Calculations on La$_4$Ag$_5$Au (space group #38) with optPBE-vdW yield an E$_f$ of -0.4 eV per atom.

With PET-OMat-S (machine-learned potential), we obtain for GeSi$_5$ (space group #156) an E$_f$ of 0.0 eV per atom.

With PET-MAD-S 1.6+D3(BJ) (machine-learned potential), we obtain for Be$_2$Zn$_3$Se$_5$ (space group #160) an E$_f$ of -0.9 eV per atom.

With SevenNet-l3i5 (machine-learned potential), we obtain for GdLa$_2$O$_4$Cl (space group #123) an E$_f$ of -3.3 eV per atom.